Simulation summary

NaSbF6 (Fm-3m), (100) surface
functional: r²SCAN+rVV10
CBM depth below vacuum (semi-local functional): 4.26 eV
semilocal ionisation potential IP = E$_{vac}$ − E$_V$: 10.51 eV

O$_6$Sc$_2$Te (P321)
functional: an optimally tuned hybrid with spin-orbit coupling
theoretical bandgap energy: 5.78 eV

FeGaMn (P6$_3$/mmc), (21$\bar{3}$0) facet
functional: DFT-r2SCAN
specific surface energy: 1.75 J/m^2

Fe5Ni2 (C2/m)
functional: DFT-r2SCAN
bulk modulus B$_0$: 182 GPa

CdPb$_2$Sb$_4$Zn (I$\bar{4}$)
functional: r²SCAN+rVV10
shear modulus: 18 GPa
Young's modulus: 47 GPa

Ag$_{18}$N$_6$O$_{18}$RuSe$_5$ (P3)
functional: DFT-r2SCAN
shear modulus: 10 GPa
Young's modulus: 29 GPa

YbZn2As2 (P-3m1)
functional: DFT-r2SCAN
net spin moment: 0.00 μB/atom

BaO$_{16}$Ta$_6$ (Cm)
functional: DFT-r2SCAN
formation energy: -3.16 eV atom⁻¹

Fe$_2$GaNi$_5$ (Cmmm), (221) facet
functional: DFT-r2SCAN
specific surface energy: 1.88 J/m^2

Hg2BeTe3 (Cmc21), As on Te's site
functional: the study of a defect (r²SCAN+rVV10, against HSE06's band edges)
defect formation energy for a midgap Fermi level, minimized over the allowed atomic chemical potentials: 0.23 eV
mid-gap defect formation energy minimised over sites and allowed chemical potentials: 0.23 eV

N$_2$NbZr (P4/mmm), (001) facet
functional: DFT-r2SCAN
specific surface energy: 1.49 J/m^2

O$_4$SeTe (Ima2), start: r²SCAN
functional: G0W0 from r²SCAN
minimum over k of E$_c$(k) − E$_v$(k) in r2SCAN-based G0W0: 5.13 eV
smallest vertical gap minus band gap by single-shot GW on r2SCAN orbitals: 0.12 eV

Al$_2$CoNi (P4/mmm)
functional: DFT-r2SCAN
formation energy: -0.61 eV atom⁻¹

CuCd2GaSe4 (I-42m), interstitial O
functional: the study of a defect (r²SCAN+rVV10, against HSE06's band edges)
defect formation energy for a midgap Fermi level, minimized over the allowed atomic chemical potentials: 1.99 eV
interstitial E$_f$ at E$_F$ = E$_g$/2 (elemental chemical potential): -0.44 eV

LN-type O$_3$SnZn
functional: G0W0 with spin-orbit coupling
theoretical bandgap energy: 3.56 eV
experiment: band gap = 3.4 eV

BiGe$_3$LiTe$_5$ (Cm)
functional: DFT-r2SCAN
bulk modulus B$_0$: 27 GPa